Relaxed structures from a DFT study of the reaction O-Mn(C5H5)* + H2O → O-Mn(OH)* + CpH (co-reactant's ligand exchange; following O-H* + MnCp2 → O-Mn(C5H5)* + CpH; the grafted Mn is bonded to one O and one OH of the surface) on α-cristobalite SiO2(101) with 4.9 single silanols per nm²

They can include metastable forms and reference structures, such as a clean host or a free molecule. Learned potentials proposed many of the starting structures, and made any amorphous part.

A slab (C5H20MnO64Si32, net moment 5 μB), relaxed in r2SCAN+rVV10 with the first 40 atoms held:
122
Lattice="12.8567 0 0 -2.0524 12.6918 0 0 0 25" pbc="T T F"
H 7.08 2.814 6
H 3.353 5.987 6
H -0.375 9.16 6
H 8.755 12.333 6
H 1.73 0.184 6.474
H 10.859 3.357 6.474
H 7.132 6.53 6.474
H 3.405 9.703 6.474
O 5.86 1.102 7.332
O 2.133 4.275 7.332
O 11.262 7.448 7.332
O 7.535 10.621 7.332
Si 6.589 2.542 7.355
Si 2.862 5.715 7.355
Si -0.866 8.888 7.355
Si 8.264 12.061 7.355
Si 2.254 0.295 7.843
O 9.267 0.518 7.774
Si 11.383 3.467 7.843
O 5.539 3.691 7.774
Si 7.656 6.64 7.843
O 1.812 6.864 7.774
Si 3.929 9.813 7.843
O 10.941 10.037 7.774
O 0 2.816 7.898
O 9.129 5.989 7.898
O 5.402 9.162 7.898
O 1.675 12.335 7.898
Si 5.232 0.017 8.345
O 2.383 1.84 8.29
Si 1.505 3.19 8.345
O 11.512 5.013 8.29
Si 10.634 6.363 8.345
O 7.785 8.186 8.29
Si 6.907 9.536 8.345
O 4.058 11.358 8.29
O 7.806 2.577 8.414
O 4.078 5.75 8.414
O 0.351 8.923 8.414
O 9.481 12.096 8.414
Si 9.106 1.721 8.848
O 10.407 2.677 8.864
Si 5.376 4.889 8.854
O 6.678 5.847 8.864
Si 1.651 8.068 8.86
O 2.957 9.018 8.862
Si 10.778 11.237 8.852
O -0.776 12.193 8.863
O 5.281 0.661 9.817
O 1.524 3.826 9.828
O 10.65 7.004 9.824
O 6.909 10.167 9.832
O 8.926 1.146 10.349
O 5.183 4.296 10.345
O 10.555 10.665 10.344
O 1.466 7.532 10.375
Si 4.557 0.394 11.229
O 0.043 2.187 11.247
O 9.155 5.368 11.233
O 1.727 11.673 11.162
Si 0.855 3.59 11.273
Si 9.964 6.771 11.26
O 5.461 8.52 11.285
Si 6.246 9.935 11.281
O 3.542 1.614 11.524
O -0.141 4.818 11.607
O 8.96 7.992 11.59
O 5.237 11.154 11.621
Si 9.397 1.384 11.878
Si 5.633 4.499 11.889
Si 1.91 7.758 11.921
Si 11.056 10.874 11.872
O 7.115 3.915 12.149
O -0.334 10.255 12.074
O 10.854 0.763 12.164
O 9.508 2.951 12.239
O 5.727 6.068 12.249
O 3.375 7.134 12.19
O -1.682 12.443 12.242
O 2.025 9.314 12.331
O 5.706 0.426 12.379
Si 12.408 1.131 12.383
O 2.009 3.575 12.407
Si 8.658 4.318 12.371
O 11.117 6.774 12.394
Si 4.933 7.463 12.407
O 7.411 9.974 12.405
Si 1.191 10.717 12.384
Si 3.325 2.682 12.725
Si 8.736 9.107 12.745
Si 5.004 12.319 12.716
O 8.325 0.615 12.822
O 4.591 3.689 12.829
Si -0.401 5.937 12.75
O 0.847 6.958 12.849
O 10.006 10.101 12.837
O 8.893 4.996 13.835
O 1.43 11.494 13.755
O -0.205 1.795 13.851
O 5.197 8.089 13.885
H 3.21 0.904 14.067
O 3.018 1.858 14.095
H 0.703 1.744 14.18
H 9.801 4.954 14.168
O -0.751 5.212 14.167
H 6.12 8.099 14.174
O 8.383 8.379 14.161
O 4.707 11.646 14.198
H -0.342 4.359 14.347
H 8.771 7.513 14.327
H 5.422 11.141 14.601
Mn 2.704 10.897 15.085
H 2.958 7.917 15.695
C 2.872 8.849 16.233
H 0.676 9.065 16.542
H 5.002 9.467 16.455
C 3.956 9.681 16.621
C 1.674 9.448 16.694
C 2.009 10.662 17.34
C 3.422 10.809 17.298
H 3.99 11.617 17.736
H 1.315 11.355 17.793

A slab (C5H22MnO65Si32, net moment 3 μB), relaxed in r2SCAN+rVV10 with the first 40 atoms held:
125
Lattice="12.8567 0 0 -2.0524 12.6918 0 0 0 25" pbc="T T F"
H 7.08 2.814 6
H 3.353 5.987 6
H -0.375 9.16 6
H 8.755 12.333 6
H 1.73 0.184 6.474
H 10.859 3.357 6.474
H 7.132 6.53 6.474
H 3.405 9.703 6.474
O 5.86 1.102 7.332
O 2.133 4.275 7.332
O 11.262 7.448 7.332
O 7.535 10.621 7.332
Si 6.589 2.542 7.355
Si 2.862 5.715 7.355
Si -0.866 8.888 7.355
Si 8.264 12.061 7.355
Si 2.254 0.295 7.843
O 9.267 0.518 7.774
Si 11.383 3.467 7.843
O 5.539 3.691 7.774
Si 7.656 6.64 7.843
O 1.812 6.864 7.774
Si 3.929 9.813 7.843
O 10.941 10.037 7.774
O 0 2.816 7.898
O 9.129 5.989 7.898
O 5.402 9.162 7.898
O 1.675 12.335 7.898
Si 5.232 0.017 8.345
O 2.383 1.84 8.29
Si 1.505 3.19 8.345
O 11.512 5.013 8.29
Si 10.634 6.363 8.345
O 7.785 8.186 8.29
Si 6.907 9.536 8.345
O 4.058 11.358 8.29
O 7.806 2.577 8.414
O 4.078 5.75 8.414
O 0.351 8.923 8.414
O 9.481 12.096 8.414
Si 9.102 1.719 8.85
Si 5.381 4.894 8.844
O 10.41 2.669 8.866
O 6.682 5.849 8.864
Si 1.649 8.066 8.85
O 2.955 9.016 8.863
Si 10.778 11.237 8.851
O -0.778 12.196 8.865
O 5.258 0.668 9.819
O 10.685 7.007 9.822
O 6.924 10.172 9.829
O 1.526 3.786 9.854
O 8.878 1.158 10.348
O 5.209 4.307 10.337
O 1.45 7.469 10.338
O 10.562 10.655 10.34
O 9.341 5.248 11.211
O 1.851 11.642 11.246
Si 4.647 0.378 11.283
O 0.139 2.103 11.333
Si 0.928 3.516 11.324
Si 10.058 6.699 11.269
O 5.543 8.503 11.298
Si 6.317 9.923 11.303
O 8.991 7.844 11.65
O 3.615 1.573 11.657
O -0.104 4.697 11.716
O 5.308 11.119 11.686
Si 5.758 4.519 11.842
Si 2.003 7.676 11.846
Si 9.434 1.297 11.859
O -0.235 10.171 11.932
Si -1.72 10.775 11.85
O 10.898 0.628 11.962
O 7.228 3.882 12.04
O 3.462 7.004 12.007
O 5.873 6.076 12.234
O 2.137 9.223 12.245
O 9.61 2.852 12.294
Si 8.769 4.232 12.339
O -1.636 12.329 12.31
O 5.84 0.449 12.369
Si 12.415 0.993 12.356
O 2.097 3.518 12.446
O 11.235 6.725 12.381
Si 4.979 7.421 12.367
O 7.525 9.915 12.38
Si 1.279 10.603 12.373
Si 3.471 2.732 12.768
O 4.733 3.734 12.814
Si -0.288 5.899 12.779
O 0.977 6.892 12.835
Si 8.811 9.015 12.76
O 10.124 9.957 12.812
Si 5.079 12.269 12.811
O 8.43 0.542 12.867
O 8.926 4.943 13.803
O 1.446 11.262 13.81
O 12.561 1.516 13.902
O 5.02 8.006 13.875
H 12.373 2.436 14.114
H 9.798 4.878 14.208
O -0.54 5.197 14.237
H 5.857 8.327 14.227
O 8.512 8.344 14.211
O 3.338 2.098 14.277
H 8.675 7.398 14.292
H -0.968 8.496 14.264
O 4.839 11.658 14.287
H 3.947 11.328 14.452
H 4.172 2.03 14.751
H 2.347 0.802 14.915
H 0.859 0.426 14.971
H -0.301 5.717 15.01
H 1.589 8.489 15.176
C -0.615 8.929 15.188
O 1.722 0.177 15.345
Mn 0.296 10.961 15.255
C 0.742 8.943 15.672
H 10.421 9.894 15.983
C -1.387 9.662 16.096
C 0.785 9.655 16.914
C -0.532 10.13 17.139
H 1.634 9.768 17.568
H -0.839 10.763 17.959

A slab (C5H22MnO65Si32, net moment 5 μB), relaxed in r2SCAN+rVV10 with the first 40 atoms held:
125
Lattice="12.8567 0 0 -2.0524 12.6918 0 0 0 25" pbc="T T F"
H 7.08 2.814 6
H 3.353 5.987 6
H -0.375 9.16 6
H 8.755 12.333 6
H 1.73 0.184 6.474
H 10.859 3.357 6.474
H 7.132 6.53 6.474
H 3.405 9.703 6.474
O 5.86 1.102 7.332
O 2.133 4.275 7.332
O 11.262 7.448 7.332
O 7.535 10.621 7.332
Si 6.589 2.542 7.355
Si 2.862 5.715 7.355
Si -0.866 8.888 7.355
Si 8.264 12.061 7.355
Si 2.254 0.295 7.843
O 9.267 0.518 7.774
Si 11.383 3.467 7.843
O 5.539 3.691 7.774
Si 7.656 6.64 7.843
O 1.812 6.864 7.774
Si 3.929 9.813 7.843
O 10.941 10.037 7.774
O 0 2.816 7.898
O 9.129 5.989 7.898
O 5.402 9.162 7.898
O 1.675 12.335 7.898
Si 5.232 0.017 8.345
O 2.383 1.84 8.29
Si 1.505 3.19 8.345
O 11.512 5.013 8.29
Si 10.634 6.363 8.345
O 7.785 8.186 8.29
Si 6.907 9.536 8.345
O 4.058 11.358 8.29
O 7.806 2.577 8.414
O 4.078 5.75 8.414
O 0.351 8.923 8.414
O 9.481 12.096 8.414
Si 9.101 1.719 8.849
Si 5.381 4.894 8.844
Si 1.65 8.065 8.849
O 10.41 2.669 8.866
O 6.682 5.85 8.864
O 2.954 9.017 8.863
Si 10.78 11.238 8.851
O -0.777 12.197 8.865
O 5.251 0.66 9.822
O 10.678 7.012 9.819
O 6.923 10.178 9.825
O 1.519 3.789 9.853
O 8.872 1.156 10.345
O 5.214 4.304 10.337
O 1.453 7.456 10.331
O 10.585 10.667 10.349
O 9.331 5.26 11.216
Si 4.64 0.389 11.29
O 0.148 2.099 11.334
Si 0.925 3.518 11.326
Si 10.052 6.709 11.268
O 5.532 8.513 11.289
Si 6.305 9.933 11.295
O 1.829 11.661 11.279
O 3.619 1.595 11.654
O -0.116 4.689 11.729
O 8.992 7.86 11.651
O 5.298 11.133 11.67
Si 5.761 4.525 11.842
Si 2.005 7.67 11.839
Si 9.431 1.3 11.854
Si -1.726 10.791 11.869
O 10.895 0.629 11.951
O 3.465 7.003 12.011
O -0.245 10.19 12.017
O 7.229 3.885 12.05
O 5.883 6.085 12.217
O 2.14 9.222 12.211
O 9.612 2.855 12.282
Si 8.771 4.236 12.342
O 5.837 0.46 12.371
Si 12.403 1.009 12.368
O 2.096 3.532 12.445
O 11.235 6.734 12.372
Si 4.984 7.426 12.361
O 7.513 9.931 12.372
Si 1.295 10.601 12.405
O -1.65 12.34 12.353
Si 3.469 2.749 12.77
O 4.73 3.752 12.818
Si -0.294 5.902 12.781
O 0.977 6.888 12.825
Si 8.794 9.029 12.758
O 10.108 9.971 12.82
Si 5.076 12.276 12.803
O 8.428 0.547 12.865
O 8.94 4.934 13.81
O 12.51 1.568 13.904
O 5.043 8.011 13.868
O 1.477 11.196 13.862
H 12.32 2.495 14.081
H 9.819 4.874 14.203
O -0.553 5.219 14.245
H -1.088 8.338 14.224
H 5.897 8.283 14.222
O 8.46 8.366 14.205
O 3.33 2.112 14.276
H 8.725 7.451 14.342
O 4.84 11.652 14.275
H 3.965 11.266 14.409
H 4.166 2.024 14.742
H 2.246 0.882 14.991
H -0.394 5.788 15.008
H 0.761 0.557 15.127
C -0.763 8.702 15.187
Mn 0.247 10.915 15.333
H 1.327 7.944 15.351
O 1.631 0.275 15.454
C 0.501 8.491 15.785
H 10.316 9.868 15.863
C -1.521 9.556 16.034
C 0.543 9.237 16.99
C -0.714 9.881 17.155
H 1.37 9.277 17.684
H -1.012 10.488 17.998

A slab (C5H22MnO65Si32, net moment 1 μB), relaxed in r2SCAN+rVV10 with the first 40 atoms held:
125
Lattice="12.8567 0 0 -2.0524 12.6918 0 0 0 25" pbc="T T F"
H 7.08 2.814 6
H 3.353 5.987 6
H -0.375 9.16 6
H 8.755 12.333 6
H 1.73 0.184 6.474
H 10.859 3.357 6.474
H 7.132 6.53 6.474
H 3.405 9.703 6.474
O 5.86 1.102 7.332
O 2.133 4.275 7.332
O 11.262 7.448 7.332
O 7.535 10.621 7.332
Si 6.589 2.542 7.355
Si 2.862 5.715 7.355
Si -0.866 8.888 7.355
Si 8.264 12.061 7.355
Si 2.254 0.295 7.843
O 9.267 0.518 7.774
Si 11.383 3.467 7.843
O 5.539 3.691 7.774
Si 7.656 6.64 7.843
O 1.812 6.864 7.774
Si 3.929 9.813 7.843
O 10.941 10.037 7.774
O 0 2.816 7.898
O 9.129 5.989 7.898
O 5.402 9.162 7.898
O 1.675 12.335 7.898
Si 5.232 0.017 8.345
O 2.383 1.84 8.29
Si 1.505 3.19 8.345
O 11.512 5.013 8.29
Si 10.634 6.363 8.345
O 7.785 8.186 8.29
Si 6.907 9.536 8.345
O 4.058 11.358 8.29
O 7.806 2.577 8.414
O 4.078 5.75 8.414
O 0.351 8.923 8.414
O 9.481 12.096 8.414
Si 9.105 1.72 8.848
Si 10.774 11.237 8.85
O 10.408 2.675 8.864
Si 5.377 4.891 8.858
O 6.681 5.846 8.864
Si 1.65 8.069 8.86
O 2.959 9.015 8.862
O -0.776 12.188 8.866
O 5.317 0.649 9.819
O 1.534 3.797 9.844
O 10.663 7 9.824
O 6.915 10.167 9.831
O 8.906 1.148 10.344
O 10.509 10.668 10.337
O 5.182 4.332 10.365
O 1.454 7.548 10.38
O 1.775 11.63 11.138
Si 4.605 0.351 11.229
O 9.204 5.318 11.218
O 0.058 2.139 11.255
Si 0.883 3.533 11.294
Si 9.991 6.734 11.26
O 5.518 8.462 11.263
Si 6.275 9.895 11.281
O 3.576 1.568 11.504
O 8.968 7.931 11.606
O -0.097 4.765 11.651
O 5.236 11.076 11.653
Si 9.385 1.354 11.875
Si 5.64 4.5 11.911
Si 1.905 7.768 11.925
Si 11.045 10.836 11.854
O -0.34 10.207 11.963
O 10.845 0.718 12.111
O 7.13 3.926 12.141
O 3.377 7.151 12.163
O 9.509 2.915 12.268
O 5.705 6.054 12.348
Si 1.158 10.709 12.345
O -1.689 12.396 12.27
O 5.738 0.372 12.39
Si 12.39 1.082 12.375
O 2.035 3.476 12.435
Si 8.68 4.296 12.369
O 11.149 6.737 12.388
Si 4.932 7.469 12.411
O 2.003 9.315 12.373
O 7.448 9.934 12.393
Si 3.378 2.613 12.723
O 8.322 0.583 12.817
O 4.618 3.647 12.837
Si -0.373 5.906 12.766
Si 8.754 9.054 12.756
O 10.036 10.037 12.841
Si 5.032 12.245 12.752
O 0.867 6.939 12.856
O 1.235 11.591 13.675
O 8.91 4.999 13.823
H 3.113 0.753 13.872
O -0.275 1.751 13.851
O 5.139 8.188 13.863
O 3.193 1.715 14.079
H 9.812 4.953 14.168
O -0.729 5.21 14.195
H 6.046 8.197 14.2
O 8.406 8.33 14.172
O 4.854 11.592 14.243
H 0.577 1.602 14.274
H 8.72 7.427 14.296
H 4.732 10.634 14.281
H -0.326 4.358 14.389
H -0.041 8.712 14.757
H 4.482 0.722 15.347
H 2.552 8.273 15.307
H 3.588 12.367 15.275
Mn 1.543 11.003 15.445
C 0.508 9.129 15.59
O 2.764 12.598 15.757
C 1.88 8.905 15.869
C -0.007 10.057 16.54
H -1.023 10.418 16.588
C 2.228 9.709 16.983
H 3.209 9.777 17.429
C 1.058 10.415 17.409
H 1 11.112 18.23

A slab (C5H22MnO65Si32, net moment 1 μB), relaxed in r2SCAN+rVV10 with the first 40 atoms held:
125
Lattice="12.8567 0 0 -2.0524 12.6918 0 0 0 25" pbc="T T F"
H 7.08 2.814 6
H 3.353 5.987 6
H -0.375 9.16 6
H 8.755 12.333 6
H 1.73 0.184 6.474
H 10.859 3.357 6.474
H 7.132 6.53 6.474
H 3.405 9.703 6.474
O 5.86 1.102 7.332
O 2.133 4.275 7.332
O 11.262 7.448 7.332
O 7.535 10.621 7.332
Si 6.589 2.542 7.355
Si 2.862 5.715 7.355
Si -0.866 8.888 7.355
Si 8.264 12.061 7.355
Si 2.254 0.295 7.843
O 9.267 0.518 7.774
Si 11.383 3.467 7.843
O 5.539 3.691 7.774
Si 7.656 6.64 7.843
O 1.812 6.864 7.774
Si 3.929 9.813 7.843
O 10.941 10.037 7.774
O 0 2.816 7.898
O 9.129 5.989 7.898
O 5.402 9.162 7.898
O 1.675 12.335 7.898
Si 5.232 0.017 8.345
O 2.383 1.84 8.29
Si 1.505 3.19 8.345
O 11.512 5.013 8.29
Si 10.634 6.363 8.345
O 7.785 8.186 8.29
Si 6.907 9.536 8.345
O 4.058 11.358 8.29
O 7.806 2.577 8.414
O 4.078 5.75 8.414
O 0.351 8.923 8.414
O 9.481 12.096 8.414
Si 9.101 1.717 8.855
O 10.406 2.672 8.864
Si 5.377 4.891 8.857
O 6.681 5.846 8.865
Si 1.652 8.071 8.862
O 2.96 9.015 8.86
Si 10.779 11.238 8.853
O -0.778 12.196 8.862
O 5.302 0.673 9.804
O 1.515 3.805 9.841
O 10.641 6.99 9.831
O 6.931 10.176 9.822
O 8.886 1.147 10.354
O 5.175 4.332 10.362
O 1.465 7.567 10.39
O 10.574 10.672 10.352
O 1.71 11.687 11.116
Si 4.552 0.4 11.198
O 5.47 8.503 11.234
Si 6.239 9.931 11.249
O -0.05 2.219 11.255
Si 0.826 3.583 11.279
O 9.158 5.349 11.261
Si 9.956 6.762 11.268
O 3.536 1.635 11.439
O -0.112 4.854 11.614
O 8.948 7.983 11.592
O 5.205 11.133 11.557
Si 9.318 1.348 11.902
Si 5.596 4.525 11.915
Si 1.886 7.831 11.939
Si 11.043 10.902 11.888
O -0.342 10.326 12.147
O 10.786 0.742 12.166
O 7.078 3.958 12.192
O 3.352 7.214 12.229
O -1.731 12.478 12.249
O 5.695 0.442 12.349
O 9.428 2.914 12.284
O 5.663 6.087 12.321
Si 12.327 1.148 12.381
O 1.965 3.499 12.432
Si 8.633 4.313 12.402
O 11.108 6.78 12.403
Si 4.918 7.514 12.403
O 1.995 9.382 12.356
O 7.39 9.971 12.387
Si 1.195 10.805 12.41
Si 3.317 2.641 12.683
Si 8.718 9.112 12.734
Si 4.938 12.249 12.701
O 8.264 0.545 12.838
O 4.548 3.686 12.83
Si -0.395 5.967 12.758
O 9.984 10.11 12.831
O 0.827 7.017 12.863
O 1.459 11.704 13.698
H 3.123 0.718 13.83
O 5.224 8.241 13.839
O 12.552 1.817 13.855
O 8.887 4.996 13.862
O 3.123 1.705 14.013
H 6.149 8.203 14.129
H 4.91 10.504 14.105
O 4.585 11.417 14.085
H 0.57 1.682 14.237
H 9.8 4.968 14.179
O -0.728 5.228 14.173
O 8.356 8.386 14.15
H -0.35 4.354 14.317
H 8.742 7.519 14.317
H 4.486 1.183 14.993
H 2.761 8.304 14.999
Mn 2.673 11.23 15.225
O 5.123 0.579 15.43
H 0.406 9.517 15.393
C 2.568 9.113 15.686
C 1.325 9.74 15.918
H 5.148 0.833 16.356
H 4.588 9.536 16.522
C 3.532 9.764 16.499
C 1.498 10.79 16.869
C 2.888 10.794 17.239
H 0.719 11.416 17.279
H 3.353 11.431 17.979

A slab (C5H22MnO65Si32, net moment 5 μB), relaxed in r2SCAN+rVV10 with the first 40 atoms held:
125
Lattice="12.8567 0 0 -2.0524 12.6918 0 0 0 25" pbc="T T F"
H 7.08 2.814 6
H 3.353 5.987 6
H -0.375 9.16 6
H 8.755 12.333 6
H 1.73 0.184 6.474
H 10.859 3.357 6.474
H 7.132 6.53 6.474
H 3.405 9.703 6.474
O 5.86 1.102 7.332
O 2.133 4.275 7.332
O 11.262 7.448 7.332
O 7.535 10.621 7.332
Si 6.589 2.542 7.355
Si 2.862 5.715 7.355
Si -0.866 8.888 7.355
Si 8.264 12.061 7.355
Si 2.254 0.295 7.843
O 9.267 0.518 7.774
Si 11.383 3.467 7.843
O 5.539 3.691 7.774
Si 7.656 6.64 7.843
O 1.812 6.864 7.774
Si 3.929 9.813 7.843
O 10.941 10.037 7.774
O 0 2.816 7.898
O 9.129 5.989 7.898
O 5.402 9.162 7.898
O 1.675 12.335 7.898
Si 5.232 0.017 8.345
O 2.383 1.84 8.29
Si 1.505 3.19 8.345
O 11.512 5.013 8.29
Si 10.634 6.363 8.345
O 7.785 8.186 8.29
Si 6.907 9.536 8.345
O 4.058 11.358 8.29
O 7.806 2.577 8.414
O 4.078 5.75 8.414
O 0.351 8.923 8.414
O 9.481 12.096 8.414
Si 9.103 1.719 8.851
O 10.407 2.673 8.865
Si 5.377 4.891 8.856
O 6.681 5.846 8.865
Si 1.652 8.07 8.864
O 2.959 9.016 8.86
Si 10.777 11.238 8.852
O -0.777 12.193 8.863
O 5.303 0.657 9.816
O 1.521 3.804 9.841
O 10.646 6.994 9.828
O 6.934 10.172 9.824
O 8.889 1.145 10.347
O 10.542 10.675 10.346
O 5.179 4.323 10.359
O 1.469 7.564 10.392
O 1.725 11.661 11.132
Si 4.566 0.373 11.216
O 9.175 5.338 11.248
O 5.478 8.491 11.231
O -0.009 2.188 11.253
Si 0.842 3.568 11.283
Si 9.967 6.754 11.266
Si 6.249 9.917 11.253
O 3.55 1.604 11.478
O -0.115 4.821 11.625
O 8.952 7.966 11.599
O 5.218 11.12 11.57
Si 9.344 1.348 11.886
Si 5.618 4.515 11.907
Si 1.897 7.807 11.943
Si 11.036 10.878 11.876
O 10.808 0.726 12.133
O -0.352 10.271 12.071
O 7.101 3.94 12.171
O 3.368 7.196 12.219
O 9.462 2.911 12.273
O 5.688 6.076 12.311
O -1.714 12.447 12.262
O 5.7 0.398 12.38
Si 12.348 1.122 12.375
O 1.99 3.498 12.428
Si 8.653 4.303 12.39
O 11.123 6.77 12.397
Si 4.934 7.498 12.402
O 1.995 9.357 12.375
O 7.398 9.955 12.392
Si 1.165 10.763 12.393
Si 3.339 2.644 12.696
Si 8.723 9.093 12.742
Si 4.977 12.241 12.71
O 8.286 0.555 12.825
O 4.576 3.679 12.83
Si -0.39 5.945 12.761
O 9.989 10.091 12.834
O 0.845 6.979 12.861
O 1.351 11.635 13.713
O 12.547 1.797 13.848
O 5.242 8.214 13.839
H 3.116 0.764 13.873
O 8.898 4.985 13.851
O 3.145 1.741 14.052
H 6.16 8.155 14.142
O 4.677 11.456 14.128
H 9.809 4.954 14.175
O -0.74 5.218 14.178
O 8.36 8.37 14.159
H 5.057 10.568 14.212
H 0.541 1.636 14.27
H -0.349 4.354 14.342
H 8.758 7.511 14.337
H 2.857 8.198 15.18
Mn 2.626 11.289 15.221
H 4.413 1.339 15.257
O 5.006 0.72 15.73
C 2.681 8.981 15.903
H 0.461 9.151 15.938
C 1.421 9.473 16.317
H 4.748 9.508 16.56
C 3.684 9.682 16.622
H 4.998 0.967 16.659
C 1.639 10.488 17.279
C 3.039 10.614 17.474
H 0.873 11.053 17.789
H 3.53 11.276 18.173

A slab (C5H22MnO65Si32, net moment 5 μB), relaxed in r2SCAN+rVV10 with the first 40 atoms held:
125
Lattice="12.8567 0 0 -2.0524 12.6918 0 0 0 25" pbc="T T F"
H 7.08 2.814 6
H 3.353 5.987 6
H -0.375 9.16 6
H 8.755 12.333 6
H 1.73 0.184 6.474
H 10.859 3.357 6.474
H 7.132 6.53 6.474
H 3.405 9.703 6.474
O 5.86 1.102 7.332
O 2.133 4.275 7.332
O 11.262 7.448 7.332
O 7.535 10.621 7.332
Si 6.589 2.542 7.355
Si 2.862 5.715 7.355
Si -0.866 8.888 7.355
Si 8.264 12.061 7.355
Si 2.254 0.294 7.843
O 9.266 0.518 7.774
Si 11.383 3.467 7.843
O 5.539 3.691 7.774
Si 7.656 6.64 7.843
O 1.812 6.864 7.774
Si 3.929 9.813 7.843
O 10.942 10.037 7.774
O 0 2.816 7.898
O 9.129 5.989 7.898
O 5.402 9.162 7.898
O 1.675 12.335 7.898
Si 5.232 0.017 8.345
O 2.383 1.84 8.29
Si 1.505 3.19 8.345
O 11.512 5.013 8.29
Si 10.634 6.363 8.345
O 7.785 8.186 8.29
Si 6.907 9.536 8.345
O 4.058 11.358 8.29
O 7.806 2.577 8.414
O 4.078 5.75 8.414
O 0.351 8.923 8.414
O 9.48 12.096 8.414
Si 9.1 1.718 8.847
O 10.408 2.669 8.867
Si 5.379 4.892 8.855
O 6.681 5.848 8.865
Si 1.652 8.07 8.863
O 2.959 9.016 8.861
Si 10.777 11.239 8.853
O -0.777 12.194 8.864
O 5.296 0.655 9.818
O 1.524 3.791 9.846
O 10.652 6.995 9.829
O 6.944 10.176 9.821
O 8.855 1.138 10.334
O 5.192 4.325 10.359
O 1.471 7.558 10.388
O 10.549 10.684 10.353
Si 4.574 0.379 11.228
O 5.488 8.49 11.218
Si 6.26 9.913 11.249
O 1.727 11.669 11.155
O 0.009 2.196 11.302
Si 0.87 3.57 11.302
O 9.217 5.315 11.252
Si 9.986 6.741 11.272
O 3.568 1.614 11.504
O -0.088 4.825 11.634
O 8.958 7.941 11.613
O 5.227 11.112 11.568
Si 9.347 1.319 11.861
Si 5.651 4.523 11.9
Si 1.915 7.801 11.935
Si 11.044 10.87 11.884
O 10.81 0.667 12.037
O -0.341 10.268 12.075
O 7.131 3.937 12.158
O 3.386 7.182 12.196
O 9.487 2.877 12.262
O 5.726 6.085 12.299
O -1.724 12.433 12.308
O 5.72 0.395 12.382
Si 12.327 1.105 12.367
O 2.026 3.515 12.436
Si 8.688 4.276 12.386
O 11.144 6.769 12.4
Si 4.949 7.494 12.388
O 2.015 9.351 12.362
O 7.409 9.943 12.388
Si 1.178 10.754 12.407
Si 3.376 2.666 12.717
Si 8.729 9.078 12.745
Si 4.989 12.23 12.711
O 8.308 0.534 12.826
O 4.61 3.705 12.834
Si -0.366 5.949 12.767
O 10 10.07 12.836
O 0.869 6.982 12.866
O 1.363 11.594 13.744
O 12.477 1.827 13.823
O 5.242 8.213 13.827
H 3.088 0.837 13.936
O 8.938 4.941 13.853
O 3.254 1.794 14.096
H 6.156 8.145 14.141
O 4.696 11.441 14.127
H 9.853 4.923 14.164
O -0.715 5.225 14.186
O 8.361 8.373 14.17
H 5.065 10.548 14.2
H -0.264 4.397 14.378
H 8.783 7.533 14.375
H 12.478 1.262 14.599
H 4.5 1.324 15.241
Mn 2.66 11.279 15.232
H 2.732 8.214 15.267
O 5.069 0.697 15.737
C 2.681 9.015 15.989
H 0.492 9.329 16.243
H 4.831 9.416 16.428
C 1.503 9.594 16.516
C 3.792 9.66 16.594
H 5.022 0.938 16.666
C 1.881 10.603 17.434
C 3.297 10.639 17.489
H 1.205 11.22 18.01
H 3.897 11.281 18.119
